DFT results

- vacancy-ordered double perovskite Rb2PtCl6 in Fm-3m, K substituting for Rb, 1 in 8: r²SCAN a-axis lattice constant 9.963 Å, ⟨d⟩ from the doped site to its 12 NNs 3.500 Å, change in average atomic volume -0.682 %
- Co2Pd3Ni4 in C2/m, (110) surface, 10.2 Å film: GGA-PBEsol specific surface energy 2.42 J m⁻²
- Ta₅MoIr₆ in Pm, monoclinic: r²SCAN ρ_calc 18.93 g/cm^3, average nearest-neighbour interatomic distance 2.758 Å, a-axis lattice constant 4.827 Å, length of lattice vector b 2.841 Å, unit cell dimension c 13.78 Å, β (conventional cell) 91.23 deg
- ZrTiMoIr in F-43m, cubic: r²SCAN D(E) averaged from about 0.4 eV below to about 0.4 eV above EF 0.727 states/eV per atom
- KSn2Se4 in Cm: r²SCAN ΔHf -0.71 eV atom⁻¹
- Cs₂AgCuO₄ in Amm2, orthorhombic, neutral Cu monovacancy, 32-atom cell, μi = μi(pure element): r2SCAN+rVV10 formation enthalpy 5.36 eV
- TiTe in Pnma, orthorhombic: r²SCAN ΔHf -0.77 eV atom⁻¹
- PdAgS₄ in P2/c, monoclinic, (0 1 0) slab, t_film = 11.6 Å: HSE D(E) averaged from about 0.2 eV below to about 0.2 eV above EF 0.476 states/eV per atom